{"compound": "AgPtAu6", "space_group": "I4/mmm", "system": "+0.75% biaxial strain in the (110) plane", "method": "r²SCAN", "mean in-plane stress, positive in tension [GPa]": 0.874}